compound  symmetry  case  functional  remark  electron band mass [m_e]  lab value
ZnInNS  Pmn21  -  HSE06 with spin-orbit coupling where it matters, over all directions  -  0.15  -
LiCu2Si3P3S3  P31m  carriers: electrons  HSE06 with spin-orbit coupling where it matters, over all directions  -  0.33  -
Na2BaAgCd2P3  C2221  -  r2SCAN, over all directions  -  0.11  -
Se2S  P21/c  -  r2SCAN, without spin-orbit coupling, over all directions  -  0.85  -
Zn3InPTe3  R3m  carriers: both  HSE06 with spin-orbit coupling where it matters  -  0.13  -
Y2ZnGaSiAsO2  R3m  -  HSE06 with spin-orbit coupling where it matters, over all directions  -  0.38  -
Ga2Ge2O7  C2/m  -  r2SCAN, without spin-orbit coupling, over all directions  -  0.29  -
double perovskite NiMnIn2O6  -  -  r2SCAN+U, without spin-orbit coupling, over all directions  -  1.57  -
PbZnF6  R-3  -  HSE06 with spin-orbit coupling where it matters  -  0.66  -
PtSiS  P213  -  HSE06 with spin-orbit coupling where it matters, over all directions  -  1.40  -
orthorhombic germanium selenide  -  -  HSE06 with spin-orbit coupling where it matters, over all directions  -  0.32  -
NaGaGeO4  Pnma  carriers: electrons  HSE06 with spin-orbit coupling where it matters  -  0.34  -
bismuth scandate (BiScO3)  R-3  carriers: electrons  HSE06 with spin-orbit coupling where it matters, over all directions  -  0.98  -
Ge2As2Se5  P-3m1  -  HSE06 with spin-orbit coupling where it matters, over all directions  -  0.30  -
double perovskite Tl2NiMnO6  -  carriers: electrons  HSE06 with spin-orbit coupling where it matters  without spin-orbit coupling  0.30  -
LiAgGaAlO4  Pc  -  r2SCAN+rVV10, without spin-orbit coupling, over all directions  -  0.40  -
Sb4TeS5  Pmn21  carriers: electrons  HSE06 without spin-orbit coupling, over all directions  -  0.48  -
SnGeSe2  Pmn21  -  r2SCAN, over all directions  -  0.24  -
CdPtTe2Cl2  P-3m1  -  r2SCAN+rVV10, without spin-orbit coupling  -  0.62  -
Ca4HfN4  P-1  -  r2SCAN, without spin-orbit coupling, over all directions  -  0.45  -
Ba3PbS4  Pm-3m  -  r2SCAN+rVV10  -  0.26  -
BeGaNS  P3m1  -  HSE06 with spin-orbit coupling where it matters, over all directions  -  0.31  -
lead sulfide (PbS)  P4/ncc  -  r2SCAN, without spin-orbit coupling, over all directions  -  0.35  PbS (halite, Fm-3m): electron mass = 0.16 m_e
HgGeF6  R-3  -  HSE06 with spin-orbit coupling where it matters  -  0.57  -